Calculated properties

[HSE06-D3(BJ)//r²SCAN+rVV10 with a ωB97M-V cluster correction] α-quartz SiO2(10-10) with 7.6 vicinal silanols per nm², etch step (*O)3SiF + HF(g) → (*O)2SiF2 + *OH (HF breaking the Si-O back bond, with a neighbouring group of the surface as the proton's relay), 1.31 nm² cell (remark: not checked against measurements): adsorption energy before reaction (negative if bound) = -0.65 eV, reaction energy (from the separated reactants to the product) = -0.33 eV